Crystal & Space group & Theory & Result \\
\hline
tetragonal MgRh$_4$B$_4$ & P4$_2$/nmc, #137 & DFT (r2SCAN) & distance between nearest boron atoms 1.84 Å; nearest-neighbour bond length d(Rh–B) 2.15 Å; nearest-neighbour bond length d(Mg–Rh) 2.80 Å \\
Ba2Bi2O7 & Imma & DFT (r2SCAN) & mean atoms-in-molecules (AIM) charge on Ba 1.62 e; mean atoms-in-molecules (AIM) charge on Bi 2.59 e; mean atoms-in-molecules (AIM) charge on O -1.20 e \\
Ba2AgInTe5 & Cmc21 & r²SCAN+rVV10 & nearest-neighbour bond length d(Ag–Te) 2.76 Å; nearest-neighbour bond length d(In–Te) 2.77 Å; nearest-neighbour bond length d(Ba–Te) 3.45 Å \\
rhombohedral Li$_3$CuFe$_3$O$_8$ & R$\bar{3}$m, #166 & r²SCAN+U & magnetic moment 0.0 μB/atom \\
tetragonal Y$_3$Cu$_4$As$_4$O$_2$ & I4/mmm, #139 & DFT (r2SCAN) & ε′(633 nm) 16; imaginary permittivity ε″ at 633 nm 20 \\
Zr2TaCo2 & Immm & DFT (r2SCAN) & DOS at E$_F$ with SOC 0.80 per eV per atom; cohesion energy calculated with SO coupling 5.75 eV per atom \\
trigonal Ba$_2$PF & P3m1, #156 & r²SCAN + SOC & spin splitting ΔE$_{VB}$ 0.00 meV; valence-band spin-splitting coefficient α 0.11 eV Å; conduction band spin-splitting energy 0.00 meV \\
monoclinic SrCuMnSe$_3$ & P2$_1$/m, #11 & DFT (r2SCAN) & magnetic moment at the Cu site -0.08 μB; magnetic moment at the Mn site 4.04 μB \\